{"formula": "wurtzite ZnO", "sg": "P63mc", "case": "+3% shear strain between [11-20] and [0001]", "xc": "LDA", "nearest-neighbor distance averaged over all atoms [Å]": 1.950, "shortest Zn–neighbor distance in the first coordination shell [Å]": 1.950, "maximum distance from Zn to its first-shell neighbors [Å]": 1.956}
{"formula": "ordered Ta0.25Nb0.75N", "sg": "R-3m, No. 166", "case": "pressurized to 5 GPa", "xc": "PBEsol", "average volume per atom [Å³/atom]": 10.4}